LDA gives hcp thulium (P6<sub>3</sub>/mmc) (-3% (0001) biaxial strain) (remark: doubtful: the result may have an error that comes from the set-up or the analysis) a D(E) averaged from about 0.2 eV below to about 0.2 eV above E<sub>F</sub> of 10.01 states/eV per atom, a Fermi-surface average of v<sub>F</sub> of 0.388 10⁵ m/s and a near-E<sub>F</sub> spin polarization of -92.31 %. r2SCAN gives Si<sub>3</sub>GeGa<sub>2</sub> (F222) a formation enthalpy of 0.34 eV atom⁻¹.